First-principles data

| crystal | space group | case | method | remark | result |
|---|---|---|---|---|---|
| VN | #187 | Ru diffusion by exchange with a vacancy, substitutional on the N site, paired with V_N | r²SCAN | not checked against measurements; an upper bound; a lower path may be missing; activation energies built on it missed their lab check | migration barrier (within the (001) plane) 3.74 eV |
| ZrN | #225 | diffusion of interstitial W | RPBE on r2SCAN geometries | not checked against measurements | migration barrier (in all three dimensions) 1.52 eV; solution energy at the highest saddle (against bulk W) 11.78 eV |
| NbAl3 | #139 | Al vacancy defect, tetragonal D0_22-ordered, space group I4/mmm (No. 139) | GGA-PBEsol | the same calculation in r2SCAN missed its lab check on diffusion in compounds | migration barrier (in the basal plane) 0.89 eV; activation energy of diffusion, formation plus migration (in the basal plane, stoichiometric crystal at 300 °C) 2.88 eV; migration barrier counted from the lowest metastable state on its path (in the basal plane) 0.51 eV; migration barrier (along c) 1.21 eV; activation energy of diffusion, formation plus migration (along c, stoichiometric crystal at 300 °C) 3.20 eV |
| diffusion of the Ni vacancy along the Σ5 (210)[001] symmetric tilt grain boundary in CsCl-type NiAl | - | - | GGA-PBEsol | not checked against measurements | migration barrier (along [001]) 0.29 eV; migration barrier (along [1-20]) 1.98 eV; migration barrier in the easiest direction minus the bulk's -2.35 eV; migration barrier in the easiest direction minus the bulk's, plus the segregation energy -2.38 eV |
| diffusion of the interstitial O in bulk L12 Al3Sc | - | - | r²SCAN | not checked against measurements | migration barrier 0.59 eV |
| Si-I | - | Si-vacancy-assisted migration of Si-site Sb, path: the lowest for long-range travel, charge -1 | GGA-PBEsol | - | migration barrier 0.93 eV |
| 3C-SiC | F-43m | B migration by the interstitial mechanism, path: the lowest for long-range travel, charge +3 | r²SCAN | not checked against measurements | migration barrier 2.92 eV; migration volume (positive if pressure raises the barrier) 4.4 Å³; slope of the migration barrier with tensile biaxial strain in the (001) plane (minimum over orientations) -105 meV/%; slope of the migration barrier with tensile biaxial strain in the (001) plane (maximum over orientations) -67 meV/%; slope of the migration barrier with tensile strain under uniaxial stress along [110] (minimum over orientations) -158 meV/%; slope of the migration barrier with tensile strain under uniaxial stress along [110] (maximum over orientations) 47 meV/% |
| CoSi2 | #225 | diffusion of interstitial W | PBEsol on r2SCAN geometries | not checked against measurements | migration barrier (in all three dimensions) 3.04 eV; solution energy at the highest saddle (against bulk W) 3.75 eV |
| hcp Co | - | diffusion of interstitial F, path: the lowest for long-range travel | GGA-PBEsol | - | migration barrier 0.40 eV |
| diffusion of the Si vacancy along the coincidence interface of tetragonal MoSi2(110) with Si-terminated 3C-SiC(111) | - | matched at 4:9 surface cells, rotated by 0.1°, SiC strained by -2% and -2.3% | r²SCAN | this method missed its lab check; an idealized interface | migration barrier (along [-111]) 1.08 eV; migration barrier (in the plane, perpendicular to [-111]) 1.08 eV; migration barrier in the easiest direction minus the bulk's 0.50 eV; migration barrier in the easiest direction minus the bulk's, plus the segregation energy -0.70 eV |
| MoSi2 | #139 | Sn diffusion by exchange with a vacancy, substitutional on the Si site, paired with V_Si | optB86b-vdW on r2SCAN geometries | not checked against measurements; activation energies built on it missed their lab check | migration barrier (within the (001) plane) 0.77 eV; upper bound on the migration barrier (in all three dimensions) 1.52 eV; top of the highest hop in which the guest moves (above the lowest guest-vacancy pair) 0.46 eV |
| WSi2 | #139 | diffusion of interstitial Al | RPBE on r2SCAN geometries | not checked against measurements | migration barrier (within the (001) plane) 0.90 eV; upper bound on the migration barrier (in all three dimensions) 3.39 eV |
| diffusion of the N self-interstitial in bulk WC-type TaN | - | - | r²SCAN | not checked against measurements | migration barrier 2.70 eV |
| Zr vacancy on Si-terminated C49 ZrSi2(130) | - | most stable termination, unreconstructed | RPBE | the same calculation in r2SCAN missed its lab check on pure metals' adatoms; its lowest form is Si vacancy plus Zr vacancy plus Si adatom; a lower path may exist; a lower form of the defect may exist; this ideal face wouldn't be stable in equilibrium | migration barrier (along [001]) 2.45 eV; activation energy of diffusion, formation plus migration (along [001], stoichiometric crystal at 300 °C) 2.77 eV; migration barrier counted from the lowest metastable state on its path (along [001]) 2.34 eV |
| the Cu adatom on Al-terminated C2/m CuAl(110) | - | ideal cut, lowest-energy termination, cell with β = 125° | r²SCAN | this method missed its lab check on pure metals' adatoms; its lowest form is Cu on Al's site plus Al adatom; this ideal face wouldn't be stable in equilibrium | migration barrier (along [1-10]) 0.77 eV; activation energy of diffusion, formation plus migration (along [1-10], stoichiometric crystal at 300 °C) 1.01 eV; saddle-point energy relative to the unreconstructed defect (along [1-10]) 0.62 eV |
| Ta4N3 | #139 | diffusion of interstitial Mo, alloy with an ordered atomic arrangement | r²SCAN | not checked against measurements; a lower path may be missing | migration barrier (in all three dimensions) 2.55 eV; solution energy at the highest saddle (against bulk Mo) 10.92 eV |
| c-BN | - | diffusion of interstitial Zr, path: the lowest for long-range travel, charge +2 | HSE | not checked against measurements | migration barrier 3.70 eV; migration volume (positive if pressure raises the barrier) -2.0 Å³; slope of the migration barrier with tensile biaxial strain in the (001) plane (minimum over orientations) -43 meV/%; slope of the migration barrier with tensile biaxial strain in the (001) plane (maximum over orientations) 173 meV/%; slope of the migration barrier with tensile strain under uniaxial stress along [110] (minimum over orientations) -109 meV/%; slope of the migration barrier with tensile strain under uniaxial stress along [110] (maximum over orientations) 112 meV/% |
| Ni adatom on Ni/Si-terminated fluorite NiSi2(331) | - | most stable termination, unreconstructed | RPBE | the same calculation in r2SCAN missed its lab check on pure metals' adatoms; a lower path may exist; this ideal face wouldn't be stable in equilibrium | migration barrier (along [-110]) 1.33 eV; migration barrier counted from the lowest metastable state on its path (along [-110]) 1.18 eV; migration barrier (across [-110]) 2.07 eV |
| ordered Hf0.5Zr0.5O2 | #7 | diffusion of interstitial Co, an ordered alloy, path: the lowest for long-range travel along one line, charge +3 | HSE | a change of spin could lower the barrier; not checked against measurements | migration barrier 3.17 eV |
| ZrC | Fm-3m | Ru migration by the vacancy mechanism, on Zr's site, paired with a vacancy of Zr | r²SCAN | not checked against measurements; a lower resting form isn't counted; a lower path may be missing; activation energies built on it missed their lab check | migration barrier (in all three dimensions) 4.00 eV; top of the highest hop in which the guest moves (above the lowest guest-vacancy pair) 3.83 eV |
| diffusion of the O self-interstitial along the (10-14) twin boundary in corundum Al2O3 | - | charge -2 | HSE | not checked against measurements; no finite-size charge correction; the two grains differ in potential | migration barrier (along [-12-10]) 1.59 eV; migration barrier (along [-2021]) 1.26 eV; migration barrier in the easiest direction minus the bulk's 0.75 eV |
| rutile GeO2 | P42/mnm | N migration by the interstitial mechanism, path: the lowest for long-range travel, charge +1 | GGA-PBEsol | not checked against measurements | migration barrier 0.92 eV; migration volume (positive if pressure raises the barrier) 0.2 Å³; slope of the migration barrier with tensile biaxial strain in the (001) plane -44 meV/%; slope of the migration barrier with tensile strain under uniaxial stress along [100] (minimum over orientations) -48 meV/%; slope of the migration barrier with tensile strain under uniaxial stress along [100] (maximum over orientations) 26 meV/% |
| Ta2N | #162 | diffusion of interstitial Au | r²SCAN | not checked against measurements | migration barrier (within the (001) plane) 1.55 eV; migration barrier (in all three dimensions) 2.61 eV; solution energy at the highest saddle (against bulk Au) 8.87 eV |
| wurtzite AlN | - | diffusion of interstitial Li, path: the lowest for long-range travel along one line, charge +1 | r²SCAN | not checked against measurements | migration barrier 1.43 eV; migration volume (positive if pressure raises the barrier) 1.7 Å³; slope of the migration barrier with tensile biaxial strain in the (001) plane -100 meV/%; slope of the migration barrier with tensile strain under uniaxial stress along [100] -36 meV/% |